formula & space group & case & method & theoretical bandgap [eV] \\
\hline
IrPt$_3$ & P4/nmm & (100) surface plane, d$_{slab}$ = 6.9 Å & HSEsol & 0.00 \\